First-principles data

crystal  system  method  remark  (0/-2) charge transition level above the VBM of amorphous InGaZnO4 [eV]
interstitial O near the interface of a-SiO2 on a-InGaZnO4 (interface model 2)  1.9 Å from interface 2 in a-SiO2, bonded to 1 O for q = +1 and to 1 In + 1 Si for q = -2  HISS  one site in one model; includes a wider rearrangement of the stack; the defect moves or rebonds away from this site; not converged with the cell's size; the same calculation in HSE06 missed its lab check  1.92